DFT results

| Compound | Space group | System | Method | Result |
|---|---|---|---|---|
| wurtzite AlN | P6₃mc | vacancy–C complex (V_N–C_N), q = +1, S = 1/2, approximate Cs symmetry | DD-PBE0 on HSE06 geometries | total aluminum spin population 0.65 electrons; total carbon spin population 0.12 electrons; total nitrogen spin population 0.23 electrons |
| corundum (Al₂O₃) | - | Zn atom occupying an Al lattice site (Zn_Al), charge state +1, total spin 1, approximate point group C3 | PBEsol on HSE06 geometries | total aluminum spin population -0.01 electrons; total oxygen spin population 1.80 electrons; total zinc spin population 0.21 electrons |